{"compound": "Mn2HfO6", "space_group": "P-31m", "system": "temperature: 300, mass of: Hf, mass: 91.2", "method": "Boltzmann equation in r2SCAN+U, with Hf's mass set to 91.2", "remark": "without scattering by spins", "lattice thermal conductivity along b at 300 K by the Boltzmann equation in r2SCAN+U, with one element's mass changed [W/(m K)]": 24.22, "lattice thermal conductivity along c at 300 K by the Boltzmann equation in r2SCAN+U, with one element's mass changed [W/(m K)]": 20.71}
{"compound": "Ca4VO5", "space_group": "I4/m", "system": "temperature: 300, mass of: V, mass: 184.0", "method": "Boltzmann equation in r2SCAN+U, with V's mass set to 184", "remark": "without scattering by spins", "lattice thermal conductivity along b at 300 K by the Boltzmann equation in r2SCAN+U, with one element's mass changed [W/(m K)]": 10.04, "lattice thermal conductivity along c at 300 K by the Boltzmann equation in r2SCAN+U, with one element's mass changed [W/(m K)]": 10.98}
{"compound": "NaFePtO4", "space_group": "Pmc2_1", "system": "temperature: 300, mass of: Pt, mass: 55.9", "method": "Boltzmann equation in r2SCAN+U, with Pt's mass set to 55.9", "remark": "without scattering by spins", "lattice thermal conductivity along b at 300 K by the Boltzmann equation in r2SCAN+U, with one element's mass changed [W/(m K)]": 7.02, "lattice thermal conductivity along c at 300 K by the Boltzmann equation in r2SCAN+U, with one element's mass changed [W/(m K)]": 5.93}
{"compound": "CuBeO2", "space_group": "P4_2/mmc", "system": "temperature: 300, mass of: Be, mass: 27.0", "method": "Boltzmann equation in r2SCAN+U, with Be's mass set to 27", "remark": "without scattering by spins", "lattice thermal conductivity along b at 300 K by the Boltzmann equation in r2SCAN+U, with one element's mass changed [W/(m K)]": 69.01, "lattice thermal conductivity along c at 300 K by the Boltzmann equation in r2SCAN+U, with one element's mass changed [W/(m K)]": 39.32}